We ran r2SCAN on slip by 1/2[110] on (001) in gallium nitride (GaN) [F-43m] (interlayer distance across the slip plane: 1.12 Å) (remark: not checked against measurements) and found that its unstable stacking fault energy (also relaxed sideways) is 4889 mJ/m² and its fraction of the slip at the energy's maximum (also relaxed sideways) is 0.5.
When slip by 1/3[-12-10] on (10-10) in boron nitride (BN) [P63mc] (interlayer distance across the slip plane: 1.47 Å) is calculated with r2SCAN (remark: not checked against measurements; the true top may lie between two points), the unstable stacking fault energy (also relaxed sideways) is 4050 mJ/m² and the fraction of the slip at the energy's maximum (also relaxed sideways) is 0.5.
When slip by [100] on (001) in TiSi2 [Cmcm] (between atomic planes 1.78 Å apart, axes a < c < b) is calculated with r2SCAN (remark: not checked against measurements), the unstable stacking fault energy (also relaxed sideways) is 1471 mJ/m² and the fraction of the slip at the energy's maximum (also relaxed sideways) is 0.71.
We ran RPBE on r2SCAN geometries on slip by 1/2[1-11] on (110) in IrAl [Pm-3m] (in-plane biaxial strain of −2% (negative = compressive)) (remark: not checked against measurements; the energy rises all the way to the end) and found that its unstable stacking fault energy (relaxed only along the normal) is 1077 mJ/m².
We ran RPBE on r2SCAN geometries on slip by 1/2[1-10] on (110) in zirconium carbide (ZrC) [Fm-3m] (remark: not checked against measurements) and found that its unstable stacking fault energy (relaxed only along the normal) is 1962 mJ/m².
We ran LDA on r2SCAN geometries on slip by [001] on (100) in cobalt aluminide (CoAl) [Pm-3m] (remark: not checked against measurements) and found that its unstable stacking fault energy (relaxed only along the normal) is 2337 mJ/m².
When slip by 1/2[1-10] on (111) in Cu3Au [Pm-3m] (cut at d = 2.22 Å, normal strain ε⊥ = +3% (tension positive), with the work term of the constant normal stress included) is calculated with RPBE on r2SCAN geometries (remark: not checked against measurements), the unstable stacking fault energy (relaxed only along the normal) is 283 mJ/m² and the fault energy after the whole slip (relaxed only along the normal) is 70.9 mJ/m².
We ran LDA on r2SCAN geometries on slip by 1/2[1-10] on (111) in Pb [Fm-3m] (remark: not checked against measurements) and found that its unstable stacking fault energy (also relaxed sideways) is 51.4 mJ/m².
When slip by 1/2[1-10] on (110) in ZnS [F-43m] is calculated with LDA on r2SCAN geometries (remark: not checked against measurements), the unstable stacking fault energy (also relaxed sideways) is 1146 mJ/m².
When slip by 1/6[11-2] on (111) in aluminum antimonide (AlSb) [F-43m] (glide-set plane) is calculated with HSE06 on r2SCAN geometries (remark: not checked against measurements), the unstable stacking fault energy (relaxed only along the normal) is 1143 mJ/m² and the fault energy after the whole slip (relaxed only along the normal) is 29.0 mJ/m².
We ran HSE06 on r2SCAN geometries on slip by 1/6[11-2] on (111) in cadmium telluride (CdTe) [F-43m] (glide set, ε∥ = +2% (biaxial, in the slip plane, tension positive)) (remark: not checked against measurements) and found that its unstable stacking fault energy (relaxed only along the normal) is 448 mJ/m² and its fault energy after the whole slip (relaxed only along the normal) is 12.1 mJ/m².
When slip by 1/2[1-11] on (110) in tungsten disilicide (WSi2) [I4/mmm] (interplanar spacing at the slip plane 2.26 Å, 2% biaxial tensile strain in the slip plane) is calculated with LDA on r2SCAN geometries (remark: not checked against measurements), the unstable stacking fault energy (relaxed only along the normal) is 2283 mJ/m².